r2SCAN+rVV10 run on hydroxylated α-cristobalite SiO2(101) (single silanols, 4.9 OH/nm²), band of the bend of OH bonded to Si (mixed with the Si-O stretch of OH bonded to Si; 3 modes per cell) at the reacting site after the step O-H* + MoCl5 → O-MoCl4* + HCl, in-plane cell area of 1.6 nm² (remark: such values missed their lab check in r2SCAN+rVV10; the product may have lower forms) finished: lower end of the band's harmonic frequency range = 867 cm⁻¹, harmonic frequency ω of the band's highest-frequency mode = 898 cm⁻¹